compound & space group & case & method & electron affinity [eV] & measured \\
\hline
α-cristobalite SiO2 & P41212 & (001) surface, 7.1 Å film & PBE & 4.55 & SiO2 (amorphous): electron affinity 0.9 eV (298 K) \\
InTe & #194 & ultrathin sheet, 3-layer stack & TPSS & 4.17 & - \\
SiGe$_{2}$N$_{4}$ (010) surface & #11 & slab thickness = 6.0 Å & PBEsol & 4.88 & - \\
HfS$_{2}$ & - & ultrathin sheet & PBEsol & 5.27 & - \\